[AMSET without the carriers' screening of phonons (r²SCAN's bands fitted to HSE06's, with spin-orbit coupling)] CdSb2 in Pna2_1, orthorhombic: AMSET thermopower at 600 K for 10¹⁹ cm⁻³ hole doping = 385 uV/K, polar optical phonon scattering rate of holes in the pure crystal at 600 K = 40.4 per ps
[TASK] α-CdP2: computed electronic band gap = 2.16 eV; vs experiment: CdP2 (phase not stated): band gap 2.02 eV